Relaxed structures from a DFT study of the gas-phase protolysis NbH3Cp2 + N2H4 → NbH2(NH2NH)Cp2 + H2

They can include metastable forms and fragments. Learned potentials proposed many of the starting structures.

A free molecule (10 C, 15 H, 2 N and 1 Nb atoms, singlet), relaxed in ωB97X-D3(BJ):
28
pbc="F F F"
Nb 0.293 -0.229 0.173
C -1.607 -0.706 -1.249
H -2.267 0.106 -1.551
C -1.724 -1.503 -0.064
H -2.517 -1.427 0.676
C -0.661 -2.43 -0.046
H -0.49 -3.203 0.7
C 0.132 -2.202 -1.216
H 1.031 -2.747 -1.495
C -0.491 -1.178 -1.967
H -0.119 -0.768 -2.903
C -0.879 1.653 1.159
H -1.69 2.125 0.607
C 0.475 2.034 1.125
H 0.894 2.816 0.498
C 1.217 1.138 1.931
H 2.294 1.156 2.087
C 0.294 0.232 2.544
H 0.538 -0.532 3.278
C -0.994 0.543 2.058
H -1.918 0.045 2.343
H 1.949 -0.764 0.129
H 0.941 -1.428 1.182
N 1.314 0.856 -1.251
H 2.192 0.635 -1.693
N 0.502 1.738 -2.008
H 0.347 1.392 -2.954
H 0.944 2.649 -2.091

A free molecule (10 C, 15 H, 2 N and 1 Nb atoms, singlet), relaxed in ωB97X-D3(BJ):
28
pbc="F F F"
Nb 0.047 0.092 -0.097
C -1.892 -0.431 -1.429
H -2.703 0.286 -1.538
C -1.789 -1.437 -0.436
H -2.504 -1.632 0.36
C -0.591 -2.169 -0.672
H -0.238 -3.025 -0.101
C 0.034 -1.615 -1.817
H 0.994 -1.92 -2.228
C -0.759 -0.539 -2.285
H -0.553 0.073 -3.16
C 0.644 1.761 1.554
H 1.698 2.012 1.652
C -0.027 0.718 2.238
H 0.396 0.086 3.016
C -1.369 0.682 1.763
H -2.144 0 2.106
C -1.517 1.7 0.788
H -2.429 1.943 0.246
C -0.268 2.367 0.653
H -0.057 3.214 0.004
H 0.535 1.231 -1.308
H 0.823 -1.074 0.916
N 2.079 0.06 -0.437
H 2.523 0.657 -1.113
N 3.108 -0.733 0.151
H 2.876 -1.714 0.016
H 3.085 -0.594 1.158
